tetragonal Ba2ZrO4(001)/spinel ZnCr2O4(100) interface by r²SCAN+rVV10 → minimum atom–atom distance between film and substrate 1.84 Å, interface dipole (ID) -2.87 eV
cubic HfW2(100)/orthorhombic SrBi2Ta2O9(100) interface by r²SCAN+rVV10 → minimum atom–atom distance between film and substrate 1.99 Å, interface dipole (ID) -1.84 eV
cubic NiAl(110)/orthorhombic LaLuO3(100) interface by r²SCAN+rVV10 → minimum atom–atom distance between film and substrate 1.81 Å, interface dipole (ID) 1.60 eV
cubic CoSi(111)/orthorhombic BaPdS2(110) interface by r²SCAN+rVV10 → minimum atom–atom distance between film and substrate 2.17 Å, interface dipole (ID) 1.94 eV
tetragonal ZrAl3(001)/cubic CaSe(100) interface by r²SCAN+rVV10 → minimum atom–atom distance between film and substrate 2.81 Å, interface dipole (ID) 1.07 eV
Fm-3m Ag(111) on P42/mnm TiO2(100) by r²SCAN+rVV10 → minimum atom–atom distance between film and substrate 2.42 Å, interface dipole (ID) -0.81 eV
hexagonal MoN(10-11)/β-Mg2Si(111) interface by r²SCAN+rVV10 → minimum atom–atom distance between film and substrate 2.02 Å, interface dipole (ID) 0.95 eV
orthorhombic YGe(010)/orthorhombic GeSe(100) interface by r²SCAN+rVV10 → minimum atom–atom distance between film and substrate 2.46 Å, interface dipole (ID) -1.43 eV
P42/mnm TaO2(100) on P21/c Mg3P2O8(011) by r²SCAN+rVV10 → minimum atom–atom distance between film and substrate 1.98 Å, interface dipole (ID) 0.36 eV
cubic Cu3Au(111)/trigonal PtS2(0001) interface by r²SCAN+rVV10 → minimum atom–atom distance between film and substrate 2.32 Å, interface dipole (ID) -0.45 eV
B2 SmRh(100)/cubic BaTe(100) interface by r²SCAN+rVV10 → minimum atom–atom distance between film and substrate 2.76 Å, interface dipole (ID) 1.16 eV
hexagonal NiSb(10-10)/monoclinic YNbO4(010) interface by r²SCAN+rVV10 → minimum atom–atom distance between film and substrate 3.12 Å, interface dipole (ID) -0.14 eV